Mo2 Nb1 Si6 (Fmmm) by r2SCAN+rVV10 → net magnetic moment μ 0.00 μB/atom
Nb2S3Cl4 (P1) by r2SCAN+rVV10 → net magnetic moment μ 0.00 μB/atom
B2 Si1 Tc1 W4 (I4/mcm) by r2SCAN meta-GGA → net magnetic moment μ 0.00 μB/atom
Cl1 Se1 Tl3 (Pnma) by r2SCAN+rVV10 → net magnetic moment μ 0.00 μB/atom
Lu2H2SeI2 (Imm2) by r2SCAN+D3 → net magnetic moment μ 0.00 μB/atom
Ba1 Cl1 N1 O2 (Pmmn) by r2SCAN+rVV10 → net magnetic moment μ 0.00 μB/atom
ScMoO4 (C2/m) by r2SCAN+rVV10 → net magnetic moment μ 0.00 μB/atom
In6 Pd6 Pr1 (P6/mmm) by r2SCAN+rVV10 (remark: 4f moments left out) → net magnetic moment μ 0.00 μB/atom
Cr1 F6 Ga2 Li1 (Fm-3m) by r2SCAN+U (remark: the magnetic order is undecided) → net magnetic moment μ 0.00 μB/atom
F6 Na2 Th1 (Immm) by r2SCAN meta-GGA → net magnetic moment μ 0.00 μB/atom
Cu2 Mg1 Zr1 (Fm-3m) by r2SCAN meta-GGA → net magnetic moment μ 0.00 μB/atom
La2Cu (Cmcm) by r2SCAN meta-GGA → net magnetic moment μ 0.13 μB/atom